Crystal, Symmetry, Method, ΔH_f [eV per atom]
BaIr, #194, PET-OMat-S (machine-learned potential), -0.2